Within DFT-r2SCAN, a (105)-oriented surface of Th2AuN2 [I4/mmm] is found to have a surface energy of 0.94 J/m². Within DFT-r2SCAN, a (11-20)-oriented surface of Al2Ca3Si6 [P-3m1] is found to have a surface energy of 0.79 J/m². Within DFT-r2SCAN, a (010)-oriented surface of TiMgNd2O6 [P2_1/c] is found to have a surface energy of 1.37 J/m². Within r2SCAN+rVV10, the (110) surface of YRhTe [F-43m] is found to have a surface energy of 1.20 J/m². Within r2SCAN+rVV10, the (10-13) surface of Cd2OCl2 [P-3m1] is found to have a surface energy of 0.29 J/m². Within r2SCAN+rVV10, a (101)-oriented surface of NiLa2Sb [Pnma] is found to have a surface energy of 0.98 J/m². Within DFT-PBE, a (100)-oriented surface of Th [Fm-3m] is found to have a surface energy of 1.14 J/m². Within DFT-PBE, a (001)-oriented surface of Al4MgBa2Si [P4mm] is found to have a surface energy of 0.22 J/m². The (110) surface of BeTe [F-43m] was studied in r2SCAN+rVV10, where its surface energy equals 0.59 J/m². Within DFT-r2SCAN, a (0001)-oriented surface of Cu2Ca3Si2 [P-3m1] is found to have a surface energy of 0.29 J/m². Within r2SCAN+rVV10, a (001)-oriented surface of BaPH [P2_1/m] is found to have a surface energy of 0.43 J/m². Within DFT-r2SCAN, the (11-20) surface of Ni2In2Ga [P-3m1] (no spin) is found to have a surface energy of 1.19 J/m². A (201)-oriented surface of Sn2Pt2La [P4/nmm] was studied in DFT-r2SCAN, where its surface energy equals 1.05 J/m². A (100)-oriented surface of Pd3KH [Pm-3m] was studied in r2SCAN+rVV10, where its surface energy equals 0.89 J/m². The (10-11) surface of Li4Pt3 [P6/mmm] was studied in DFT-PBE (remark: perhaps lowered by a distortion), where its surface energy equals 0.78 J/m². A (110)-oriented surface of Ga4Sr [I4/mmm] was studied in DFT-PBE, where its surface energy equals 0.69 J/m².